| compound | space group | theory | result |
|---|---|---|---|
| yttrium tin germanide (YSnGe₂) | P4/mmm | r2SCAN meta-GGA | real part of the dielectric constant at a wavelength of 633 nm -19; optical dielectric constant (imaginary part, 633 nm) 24 |
| potassium strontium fluoride (KSr₂F₆) | Immm | r2SCAN meta-GGA | b-axis electron effective mass 1.8 m_0; electron m* (∥ a) 6.0 m_0 |